Computed values

| formula | system | theory | remark | C-H bond length in the transition state (breaking bond) [angstrom] | imaginary frequency of the transition state (magnitude, rigid slab) [cm^-1] | q_Bader(ads) at the TS [e] | zero-point energy correction to the forward activation energy [eV] |
|---|---|---|---|---|---|---|---|
| the reaction Co(tmeda)Cl2* → Co(CH3N(CH2)CH2CH2N(CH3)CH3)Cl2* + H* on Si-terminated CoSi2(111) precovered with 5.4 CH3 per nm² | 1.49 nm² cell, tmeda: tetramethylethylenediamine | rev-vdW-DF2 | the surface itself rearranges | 2.19 | 87 | -1.08 | -0.13 |